Simulation summary

According to DFT (r2SCAN), ScMg₂Ni [#47] has a G-modulus of 30 GPa and a Young modulus of 76 GPa. At the DFT (r2SCAN) level, Pt₁₄CuGe [#2] shows a G-modulus of 53 GPa and a Young modulus of 149 GPa. According to r2SCAN+rVV10, Cu2SnTe3 [Imm2] has a G-modulus of 23 GPa and a Young modulus of 61 GPa. At the r2SCAN+rVV10 level, La₄GeS₃ [#139] shows a G-modulus of 45 GPa and a Young modulus of 112 GPa. At the r2SCAN+U+rVV10 level, CuVMoO₆ [#2] shows a G-modulus of 43 GPa and a Young modulus of 113 GPa. According to r2SCAN+rVV10, CsLiTe [#129] has a G-modulus of 9 GPa and a Young modulus of 24 GPa. At the DFT (r2SCAN) level, TaVN [P4/nmm] shows a G-modulus of 162 GPa and a Young modulus of 411 GPa. At the r2SCAN+U+rVV10 level, LiCuO2 [P21/m] shows a G-modulus of 51 GPa and a Young modulus of 128 GPa. At the DFT (r2SCAN) level, Rb₂SrV₂O₆ [#139] shows a G-modulus of 34 GPa and a Young modulus of 88 GPa. At the DFT (r2SCAN) level, Zn₃N₂ [#164] shows a G-modulus of 29 GPa and a Young modulus of 80 GPa. According to DFT (r2SCAN), Mn₄BAs₂ [#140] has a G-modulus of 48 GPa and a Young modulus of 106 GPa. According to DFT (r2SCAN), ScAl4P5 [Cmc21] has a G-modulus of 35 GPa and a Young modulus of 91 GPa.